Compound, Space group, System, Functional, Remark, Result
Ba15V32Sb2O83(SeO3)15, #1, -, r2SCAN, -, net magnetic moment μ 0.0 μB per atom
Li12Nb4O15(O2), #8, -, HSE06, -, net magnetic moment μ 0.0 μB per atom
ordered Ba0.5Ca0.5O2, #2, -, PBE0, -, net magnetic moment μ 0.0 μB per atom
ZnBeS2, F-43m, -, r2SCAN, -, heat of formation -1.1 eV atom⁻¹
wurtzite-derived zinc silicon nitride, -, -, r²SCAN+rVV10, -, elastic shear modulus 126 GPa; Young's modulus 318 GPa
Ba2Sr4Y3W6N18, #12, -, r2SCAN, -, B0 152 GPa
Mg2Sc2O5, Pbam, interstitial H, "r²SCAN, against HSE06's band edges", -, formation energy of H_i⁺ at the VBM relative to H2 gas -1.97 eV
RbNb3Mo2O14, #44, -, HSE06, -, computed smallest valence-to-conduction band separation at the same k-point 2.59 eV; computed energy gap including spin-orbit interaction 2.56 eV; density ρ 4.62 g/cm³; decomposition energy (negative if stable) 72 meV per atom
MgNb8C6As4, #10, -, r2SCAN, -, elastic shear modulus 63 GPa; Young's modulus 166 GPa
Ti3Ru6AlSi2, #71, -, r2SCAN, -, V/N 13 Å^3/atom
LuYSeS, #160, -, PBEsol, -, net magnetic moment μ 0.0 μB per atom
Ni2SnSb, #187, -, r2SCAN, -, density ρ 8.74 g/cm³; decomposition energy (negative if stable) -9 meV per atom; cohesive energy 4.03 eV atom⁻¹; density of states at the Fermi energy 0.49 per eV per atom
Cu2Fe2Mo3O12 (100), #60, on: cation, r²SCAN+U, -, Ead of H2O on a metal(loid) cation -0.66 eV; Ead of NH3 on a metal(loid) cation -0.89 eV; cation-site adsorption energy of H2O relative to that of NH3 0.23 eV
SmRh2Si2 (105), #139, -, r2SCAN, -, γ_surf 1.7 J m-2
PdPtCdBi (010), #63, -, r2SCAN, -, workfunction 4.3 eV
Ca3Mg3Te2O12, P1, -, r²SCAN+rVV10, -, density ρ 4.72 g/cm³; decomposition energy (negative if stable) 30 meV per atom; cohesive energy 5.10 eV atom⁻¹
LiSr2SiCl, #194, -, HSE06, -, computed bandgap 0.7 eV
lithium zinc antimonide, #216, interstitial hydrogen, "the study of a defect (r²SCAN, against HSE06's band edges)", -, "defect formation energy E_f (EF at midgap, most favorable chemical potentials) 1.36 eV"
La5NSe4 (100), #87, -, r2SCAN, -, workfunction 1.8 eV
Al3AsP2, #36, -, r2SCAN, -, V/N 21 Å^3/atom
KTO, #221, -, r²SCAN+rVV10, -, net magnetic moment μ 0.0 μB per atom
Zr15WO9N16 (0001), #146, -, r2SCAN, -, γ_surf 1.5 J m-2
Cs8TlPb8Br23 (001), #8, -, r²SCAN+rVV10, perhaps lowered by a distortion, γ_surf 0.2 J m-2
Cs3TiS3 (11-1), #12, -, r2SCAN, -, γ_surf 0.2 J m-2